First-principles data

H3O⁺-assisted Si–O scission of Si(NH2)(OH)2-OSiH3 (SiON cluster model) by H3PO4 in water, 3 extra explicit H2O, [preassociated etchant] = 1 M, associative mechanism by ωB97M-V/SMD//B3LYP-D4 (remark: this method missed its lab check) → relative electronic energy of the pre-reactive complex (separated reactants set to zero) -95.8 kJ mol⁻¹, electronic energy change from the separated reactants to the first transition state (forming the Si-O bond) -61.7 kJ mol⁻¹, ΔE_elec of the first intermediate (adduct) vs. separated reactants -90.5 kJ mol⁻¹, electronic energy of transition state 2, where the silicon–oxygen bond forms, relative to infinitely separated reactants -46.3 kJ mol⁻¹, electronic energy of the addition intermediate Int2 relative to the separated-reactant asymptote -86.0 kJ mol⁻¹, ΔE(TS3, H transfer) relative to isolated reactants -85.9 kJ mol⁻¹
MoSi2 in I4/mmm, #139, B interstitial migration by r2SCAN meta-GGA (remark: not checked against measurements) → 3D migration energy barrier E_m without zero-point correction 2.72 eV, zero-point-corrected energy barrier to three-dimensional migration 2.67 eV
reaction Al(Me-amd)I* → AlI* + Me-amd* on Al/Cu-terminated θ-CuAl2(101), Me-amd: N,N'-dimethylacetamidinate by harmonic transition-state theory on r²SCAN+rVV10//rev-vdW-DF2 (remark: the same calculation in rev-vdW-DF2 missed its lab check on barriers) → log10 of the forward rate constant in s⁻¹ at 200 °C 2.3, log10 of the forward rate constant in s⁻¹ at 300 °C 3.9, log10 of the forward rate constant in s⁻¹ at 400 °C 5.1, log10(k_rev/s⁻¹) at 300 °C, per site at unit coverages 8.2
Ti(cyclo[CCHCHCHCH])(CH3)2Cp adsorbed on Si/Ti-terminated Ti5Si3(0001) by RPBE//rev-vdW-DF2 (remark: the same calculation in rev-vdW-DF2 missed its lab check; the program warned about an electronic state; an adsorbate's ring lies on the surface, and has nearly left its metal) → formation energy referenced to solid Ti and gas-phase CH4 and H2 13.53 eV
product complex of the gas-phase abstraction Co(acac)2 + OH → Co(CH3C(O)CHC(CH2)O)(acac) + H2O, quintet; acac: acetylacetonate by PW6B95-D3(BJ)//ωB97X-D3(BJ) (remark: not checked against measurements) → H − H(separated reactants) at 298 K -124.3 kJ mol⁻¹
amorphous InGaZnO4, O atom (neighbours Ga at 1.85 Å (which has 4 O), Zn at 1.91 Å (4 O), In at 2.16 Å (5 O); 1.68 Å from the defect) at an O vacancy (charge +2; the missing O was bonded to 1 In, 1 Ga and 2 Zn; nearest metals Zn at 1.9 Å, Ga at 2.0 Å, Zn at 2.4 Å, In at 2.5 Å and Ga at 3.2 Å) by r²SCAN with half a core hole (remark: such values missed their lab check; a learned potential made the glass) → defect-induced shift of the same atom's O K-edge onset 1.11 eV, O K-edge NEXAFS centroid shift referenced to the same atom without the defect 0.46 eV
amorphous In-Ga-Zn oxide (In:Ga:Zn = 4:1:1), Ga atom (with a share of the trapped electrons; neighbours O at 1.86, 1.88 and 2.00 Å; nearest metal Zn at 2.44 Å; 4.07 Å from the defect) at interstitial H (charge -1; as a hydroxyl; nearest metals Zn at 2.4 Å, In at 2.7 Å, In at 3.1 Å, Ga at 3.1 Å and Ga at 3.2 Å) by r²SCAN ΔSCF (remark: not checked against measurements; a learned potential made the glass; it may ionize in a larger cell; metals trap two of the electrons, and in HSE06 such forms are almost never as stable as charge +1; includes a lasting rearrangement of the glass; without the cell's charged background, about 0.2 eV higher per unit of positive charge) → gallium 2p core-level binding energy minus its mean value in the film without defects -0.85 eV
AlSc in Pm-3m, #221, free-standing 0.51 nm thick (100) film, 3-atomic-layer slab, Al termination on both surfaces, 300 K, current ∥ [010] by r2SCAN meta-GGA (remark: not checked against measurements; another spin state competes) → ballistic Landauer conductance per width 4.36 G₀/nm, ballistic conductance per unit area 0.668 ×10¹⁵ S/m², (G_bal/A)/(G_bal/A)_bulk 1.76, σ/σ_bulk (same constant τ) 2.27
rock-salt MgO, Cr substitutional on Mg, net spin moment: 3 μB for charge +1, 4 μB for charge 0 by r2SCAN meta-GGA → mass-weighted structural difference ΔQ = (Σ m_i ΔR_i²)^½ between charge states +1 and 0 1.61 amu^½ Å, maximum ionic displacement between the +1 and 0 charge states 0.22 Å
reaction Hf(Cp)* → Hf(cyclo[CCHCHCHCH])* + H* on Hf/N-terminated HfN(100) by RPBE//rev-vdW-DF2 (remark: this method puts whole depositions too far uphill) → ΔE_rxn (species adsorbed separately) 0.17 eV
CH3CH(CH3)NCH2 adsorbed on Al-terminated NiAl(100) by rev-vdW-DF2 → ΔZPE of adsorption 0.02 eV, net charge of the adsorbed species by Bader analysis -1.61 e, ΔΦ upon adsorption (1 adsorbate per 1.0 nm²) -0.52 eV, wavenumber of the stiffest harmonic adsorbate mode 3013 cm^-1
α-quartz O2Si, pair made of a Ge substitutional on Si and a Sn substitutional on Si, net spin moment: 0 μB for charge 0, 1 μB for charge -1 by DD-r²SCAN (remark: the same atoms are lower as another defect; one vibration describes it poorly; such values missed their lab check) → Huang–Rhys factor in charge state 0, starting from the geometry of charge state -1 91, accepting-mode phonon energy ħΩ for charge state 0, along the 0/-1 configuration coordinate 22 meV, Huang–Rhys factor in charge state -1, starting from the geometry of charge state 0 56, accepting-mode phonon energy ħΩ for charge state -1, along the 0/-1 configuration coordinate 28 meV, emission linewidth at 0 K for hole capture by the -1 charge state 0.66 eV
wurtzite-phase Zn0.67Mg0.33O (0001) layer between two grounded Re (0001) contacts, single-domain film of 8 cation layers, zigzag-chain ordering of the minority cation, hcp Re coherently strained to the film by RPBE on r²SCAN+rVV10 geometries (remark: the same calculation in r2SCAN+rVV10 missed its lab check; an interface reacted; a band edge is near the Fermi level in r2SCAN+rVV10, so carriers may spill into the film; includes any change in the interface's bonding) → electron barrier change ΔΦ_n upon polarization switching (away from the electrode minus toward it) -0.85 eV
HF2⁻ cleavage of Si-C in SiF3-CH2F(aq), a cluster model of a low-κ film as made or after plasma, 1 M etchant, 3 more waters treated explicitly, associative channel by LC-ωPBE-D3(BJ)/SMD//B3LYP-D4 (remark: this method missed its lab check; the change with temperature is unreliable) → log10 of the pseudo-first-order Eyring rate constant per bond in s⁻¹ at 80 °C and 1 mol/L etchant -2.3
amorphous In-Ga-Zn oxide (In:Ga:Zn = 3:2:1), Ga atom (neighbours O at 1.80, 1.83, 1.84 and 1.99 Å; nearest metal In at 2.89 Å; 2.34 Å from the defect) at an O vacancy (charge +2; the missing O was bonded to 2 In and 1 Ga; nearest metals Ga at 2.3 Å, In at 2.5 Å, In at 2.6 Å, Zn at 2.9 Å and In at 3.1 Å) by r²SCAN ΔSCF (remark: not checked against measurements; a learned potential made the glass; without the cell's charged background, about 0.2 eV higher per unit of positive charge) → gallium 2p core-level binding energy minus its mean value in the film without defects 0.09 eV
m-HfO2, pair made of a N substitutional on O and a Ti substitutional on Hf, charge +2, spin 1/2, on the O site with 3 Hf at a mean 2.08 Å, about C1 symmetry, nucleus: Hf with 7 O at 2.06 to 2.26 Å, 3.1 Å from the atom with the most spin by r²SCAN on HSE06 geometries (remark: hardly checked against measurements for such a metal; the isotropic part lacks core polarization) → isotropic hyperfine coupling constant of ¹⁷⁷Hf 19.9 MHz, dipolar ¹⁷⁷Hf hyperfine coupling constant T (A∥ = a_iso + 2T) 1.64 MHz
Ge monovacancy near the interface between Al2O3 and Ge(001), 0.6 Å into the Ge from interface 1, the upper (001) face of Ge against Al2O3, at a site bonded to 2 Ge + 2 O by HISS (remark: one site in one model; the defect moves or rebonds away from this site; includes a wider rearrangement of the stack; its rebonding leaves an atom further out short of a bond; not converged with the cell's size; the same calculation in HSE06 missed its lab check) → defect level (-2/-4) above E_V of germanium 0.82 eV
hydroxylated beta-Ga2O3 (010) surface with 5.8 terminal and 5.8 bridging OH groups per square nanometre, reaction O-GaCl2* + H2O → O-GaCl(OH)* + HCl (co-reactant's ligand exchange; following O-H* + GaCl3 → O-GaCl2* + HCl; the grafted Ga is bonded to one O and two OH of the surface), A = 1.37 nm² per surface cell by rev-vdW-DF2//r²SCAN+rVV10 (remark: r2SCAN+rVV10 missed its lab check on barriers; the barrier may be largely the molecule's release from another site; the saddle may be that of another motion) → ΔE‡ (from the adsorbed state) 1.13 eV, transition state energy with respect to the isolated reactants 0.38 eV, backward barrier from the adsorbed products 0.56 eV
amorphous InGaZnO_x (In/Ga/Zn molar ratio 2/3/1), O atom (bonded to 2 Ga and 2 Zn; 2.85 Å from the defect) at interstitial H (charge -1; as a hydroxyl; nearest metals Zn at 2.4 Å, Ga at 2.6 Å, In at 2.7 Å, In at 2.8 Å and Ga at 3.0 Å) by LAK on r²SCAN geometries (remark: such values missed their lab check; a learned potential made the glass; it may ionize in a larger cell; metals trap two of the electrons, and in HSE06 such forms are almost never as stable as charge +1) → ¹⁷O quadrupolar coupling constant C_Q -1.64 MHz
bond cleavage in SiH2Cl2* giving SiHCl2* + H* on Si-terminated C54-TiSi2(111) after preadsorption of 15.4 F atoms nm⁻², in-plane cell area 1.36 nm² by harmonic transition-state theory on optB88-vdW//rev-vdW-DF2 (remark: the same calculation in rev-vdW-DF2 missed its lab check on clean surfaces' barriers; the layer has a lower arrangement that the search missed; the surface itself rearranges; counts from the reactant's rearranged layer; may include a further rebuilding of the surface; may be too fast, as any rise to the separated fragments isn't counted) → base-10 logarithm of the reaction probability per incident gas molecule at 300 °C, if not blocked by the layer -12.5
Si3N4/Si(001) interface, N atom (bonded to 3 Si at 1.65 to 1.78 Å; 2.8 Å from the defect's centre; 3.7 Å into the amorphous Si3N4 from the other interface) at an N vacancy (charge +1; 4.3 Å into the amorphous Si3N4 from the interface) in a stack by r²SCAN ΔSCF on HSE06 geometries (remark: atoms' shifts narrowly missed their lab check; one small model of the interface) → N 1s binding energy shift relative to the average inside the defect-free amorphous Si3N4 1.43 eV
TiN(111) surface with every next-layer N site occupied by NH, reaction N-H* + Sn(NMe2)4 → N-Sn(NMe2)3* + HNMe2 (first ligand exchange), A = 0.93 nm² per surface cell by rev-vdW-DF2//r²SCAN+rVV10 (remark: r2SCAN+rVV10 missed its lab check on barriers; a lower path may exist; a structure isn't fully relaxed; the saddle covers only part of the step) → ΔE‡ (from the adsorbed state) 0.77 eV, transition state energy with respect to the isolated reactants 0.02 eV, backward barrier from the adsorbed products 1.29 eV, overall energy barrier including desorption (largest rise from any state to a later one) 0.77 eV
one H2O molecule on free-standing graphene with a hexagonal pore made by removing one C6 ring, at the vdW adsorption minimum by HSE06-D3(BJ) on r²SCAN+rVV10 geometries (remark: the molecule can also react with the sheet) → maximum magnitude of an atomic moment opposed to the main moment, PAW-sphere integrated 0.58 Bohr magnetons, maximum atomic magnetic moment, absolute value integrated over the PAW sphere 0.58 Bohr magnetons
clean tungsten (110) surface, ordered monolayer of the phosphonic acid C7H9O3P (R-PO(OH)2 → RPO3H* + ½ H2, R = benzyl) by rev-vdW-DF2 (remark: not checked against measurements; a small difference, which magnifies errors) → ΔE_rxn per additional molecule for a coverage change from 3.54 to 4.04 nm⁻² (exothermic if negative) -3.3 eV, ΔE_rxn per additional molecule for a coverage change from 4.04 to 4.72 nm⁻² (exothermic if negative) -2.4 eV
the aqueous half-reaction [GeCl(OH)3] + 2 e⁻ ⇌ [GeOCl(OH)]²⁻ + H2O by PBE0-D3(BJ)/SMD//B3LYP-D4 with no outer waters and a literature proton hydration energy (remark: the same calculation in ωB97M-V/SMD missed its lab check; the method's mean absolute error on like measurements is 0.38 V) → standard reduction potential vs. SHE -1.09 V
Si2H6* dissociation to 2 SiH3* on Mo(321) pre-covered with 10.8 F atoms/nm², in-plane cell area 1.11 nm² by r²SCAN+rVV10//rev-vdW-DF2 (remark: not checked against measurements; an adsorbate has partly split; an adsorbed state may be short-lived; it may split as it lands; the layer rearranges into a higher form than its reference, and a lower one may exist) → ΔE_rxn (species adsorbed separately) -0.40 eV
amorphous In-Ga-Zn oxide (In:Ga:Zn = 2:1:3), O atom (bonded to 1 In, 1 Ga and 2 Zn at 1.86 to 2.26 Å), defect-free, quenched sample 3 by r2SCAN meta-GGA (remark: such values missed their lab check; a learned potential made the glass) → ¹⁷O quadrupolar coupling constant C_Q -2.05 MHz, η_Q 0.49
aqueous-phase Si–N bond breaking by HF in silicon nitride modeled by the Si(OH)3-NH2 cluster, 1 M etchant, 4 more waters treated explicitly, associative channel by ωB97M-V/C-PCM//B3LYP-D4 (remark: this method missed its lab check; ωB97M-V's Si-N barriers are far below those from measured etch rates) → Gibbs free energy barrier at 25 °C (largest rise from the reactants or any preceding minimum) 14.4 kJ mol⁻¹, log10 of the pseudo-first-order Eyring rate constant per bond in s⁻¹ at 25 °C and 1 mol/L etchant 10.3
wurtzite GaN in P63mc, Be on Ga's site next to Sc on Ga's site, net spin 1 μB at charge 0 and 0 μB at charge -1 by HSE06 hybrid DFT (remark: from an extrapolated curve; such barriers missed their lab check, and real ones can be far lower) → E_b (Marcus), electron capture, q = 0 0.69 eV, ΔE_b for hole capture, q = -1 (classical, from potential energy curves along the configuration coordinate) 0.09 eV, nonradiative hole capture barrier in the Marcus approximation, charge state -1 before capture 0.08 eV
polar orthorhombic (Pca21) Hf0.5Zr0.5O2 with Sc on 6.25% of the cation sites and H on 3.12% of the anion sites, unstressed, one Hf15Zr15Sc2O62H2 SQS, +P to −P along the lowest unconstrained path located, 32 f.u. switched by DFT-LDA (remark: not checked against measurements) → transition-state energy for polarization switching, relative to the initial polar state 48.3 meV per formula unit
ferroelectric Pca21-phase Hf0.5Zr0.5O2 with uncompensated V_O (3.12% of O sites), film orientation (111), biaxial strain +2%, one Hf16Zr16O62 SQS, switching path: uniform, via tetragonal by HSE06 on r²SCAN+rVV10 geometries (remark: the tetragonal structure is distorted) → calculated VBM–CBM gap (at the transition state) 1.95 eV
polar orthorhombic (Pca21) Hf0.5Zr0.5O2 with Sc on 3.12% of the cation sites and F on 1.56% of the anion sites, zero pressure, single Zr16Hf15ScO63F SQS realization, uniform (no nucleation or domain walls) switching via Pbcm with through-plane O displacement past the cations by DFT (PBEsol) (remark: not checked against measurements) → transition-state energy for polarization switching, relative to the initial polar state 147.2 meV per formula unit, total energy change on polarization reversal with the dopant configuration frozen 0.5 meV per formula unit, P_s along c (ΔP/2) 66.1 μC/cm²